First-principles data

According to PET-OMAD-S (machine-learned potential), NbPdSi(110) (#62) (8.1-Å-thick slab) has a specific surface energy of 2.38 J/m^2.